First-principles data

| Formula | Symmetry | System | Functional | Remark | Result | expt. |
|---|---|---|---|---|---|---|
| Mg₃Y₃CuZnAl | P6̄ | neutral Y vacancy (V_Y), 27-atom cell | r2SCAN | - | DOS near EF (about ±0.4 eV) 0.699 states/eV per atom | - |
| K2IrCl2Br4 | C2/m | (001) surface, 11.7 Å film | WC | - | calculated band-gap energy 0.00 eV | - |
| PdAu₄Ag₃ (100) surface | I4/mmm | 8.1 Å film | EAM (force field) | - | surface energy γ 1.10 J/m² | - |
| Hf₄NbC₂N₃ (010) surface | Cm | 9.0 Å film | vdW-DF3-opt1 | - | calculated band-gap energy 0.00 eV | - |
| ScPtAg (001) surface | P4/nmm | 8.7 Å film | r²SCAN+SOC | doubtful: it includes the strain energy of another functional's geometry | surface energy γ 1.53 J/m² | - |
| auricupride (AuCu₃) | - | (311) surface, 6.7 Å film | HSE06 | - | calculated band-gap energy 0.00 eV | bulk AuCu3 (Pm-3m): band gap 0 eV (a metal, no gap) |
| Tl2AlGaSe4 | I-42m | - | GW (G0W0 from HSE06) | - | calculated band-gap energy 1.24 eV | - |
| ScPdGa | P6̄m2 | - | HSE06 | - | DOS near EF (about ±0.4 eV) 0.442 states/eV per atom | - |
| In5GaS8 | I-4 | neutral In vacancy (6-fold site), 28-atom cell | LDA | - | DOS near EF (about ±0.4 eV) 0.115 states/eV per atom | - |
| Ba₃SiCl₂ | Immm | Te substituting for Cl (Te_Cl), 1 in 10 | PET-MAD-S 1.6 (machine-learned potential) | - | substitution energy 0.73 eV | - |
| Hf2TiGa2 | P4/mbm | Li substituting for Ga, 1 in 12 | PBEsol | - | substitution energy 2.68 eV | - |
| SrPtGa | P6̄m2 | Cd substituting for Ga (Cd_Ga), 1 in 8 | r2SCAN | doubtful | substitution energy 0.65 eV | - |
| RbLiCdS₂ (010) surface | C2/m | 8.4 Å film | HISS | doubtful: it includes the strain energy of another functional's geometry | surface energy γ 0.43 J/m² | - |
| Cr3Si | Pm-3n | Ta substituting for Cr, 1 in 24 | r2SCAN | - | a 4.511 angstrom; average distance from the impurity site to the 14 nearest atoms 2.661 angstrom; ΔV/V (per-atom volumes) 2.080 % | - |
| HfNiSi₃ (100) surface | Cmmm | 3.9 Å film | HSE06 | doubtful: it includes the strain energy of another functional's geometry | surface energy γ 1.56 J/m² | - |
| Pt₂AuZn₃ | P4/mmm | - | HSE06 | doubtful: it includes the strain energy of another functional's geometry | ΔHf -0.56 eV per atom | - |
| La2Hf3O9 | I23 | V substituting for Hf, 1 in 6 | HSE06 | - | calculated energy gap between occupied and unoccupied states 2.845 eV; net μ_spin per cell 1 Bohr magnetons; max. atomic spin moment ms 0.965 Bohr magnetons | - |
| CaIn₂Bi₂ (101̄0) surface | P6₃/mmc | 8.0 Å film | PBEsol | - | vacuum work function 4.00 eV | - |
| tin disulfide (SnS₂) | I4₁/amd | As substituting for Sn (As_Sn), 1 in 8 | rev-vdW-DF2 | - | calculated energy gap between occupied and unoccupied states 0.000 eV | - |
| CdHg2ZnTe4 | P-4m2 | neutral Hg-on-Zn antisite, 32-atom cell | HSE06 | - | avg. 1NN radial relaxation around the defect (+ outward, − inward) 0.132 angstrom; largest displacement of a host atom 0.135 angstrom | - |
| Hf₂TiO₆ (001) surface | P4₂/mnm | 9.4 Å film | PBEsol | - | ionization potential 5.34 eV | - |
| IrCo₃Ni (112̄0) surface | R3m | 6.4 Å film | PBEsol | - | mean NN distance 2.372 angstrom; film thickness (nucleus to nucleus) 5.120 angstrom; minimum nearest-neighbour distance 2.307 angstrom | - |
| rutile germanium dioxide | P4₂/mnm | Au substituting for Ge (Au_Ge), 1 in 8 | AM05 | doubtful: it includes the strain energy of another functional's geometry | substitution energy 6.34 eV | - |
| Co₃Ag (112̄0) surface | P6̄m2 | 6.4 Å film | MACE-MPA-0 (machine-learned potential) | - | surface energy γ 1.56 J/m² | - |